ZnSnP₂O₇ [P1̄, no. 2] / r2SCAN shifted to the HSE06 gap / optical absorption edge at 1 μm⁻¹ (direct transitions only) 4.35 eV / theoretical absorption threshold measured from the band-gap energy 0.08 eV / optical absorption edge at 10 μm⁻¹ (direct transitions only) 4.49 eV / α_dir(589 nm) 0.00 per μm / ideal PCE at 0.5 μm absorber thickness (direct transitions only) 0.0 %
K₂InSi₄O₁₀(OH) [P2₁/m, no. 11] / r2SCAN shifted to the HSE06 gap / optical absorption edge at 1 μm⁻¹ (direct transitions only) 6.45 eV / theoretical absorption threshold measured from the band-gap energy 0.45 eV / optical absorption edge at 10 μm⁻¹ (direct transitions only) 7.39 eV / α_dir(589 nm) 0.00 per μm / ideal PCE at 0.5 μm absorber thickness (direct transitions only) 0.0 %
KBr₂F₁₁ [I4/mcm, no. 140] / r2SCAN shifted to the HSE06 gap / optical absorption edge at 1 μm⁻¹ (direct transitions only) 4.47 eV / theoretical absorption threshold measured from the band-gap energy 0.01 eV / optical absorption edge at 10 μm⁻¹ (direct transitions only) 4.49 eV / α_dir(589 nm) 0.00 per μm / ideal PCE at 0.5 μm absorber thickness (direct transitions only) 0.0 %
Cs₂Cd₃F₈ [C2/m, no. 12] / r2SCAN shifted to the HSE06 gap / optical absorption edge at 1 μm⁻¹ (direct transitions only) 6.58 eV / theoretical absorption threshold measured from the band-gap energy 0.76 eV / optical absorption edge at 10 μm⁻¹ (direct transitions only) 7.25 eV / α_dir(589 nm) 0.00 per μm / ideal PCE at 0.5 μm absorber thickness (direct transitions only) 0.0 %